Calculated properties

Task: estimate the DFT-LDA result for HfZr₂SnSe₈ (I4̄, no. 82).
Answer: mean electron effective mass 0.54 electron masses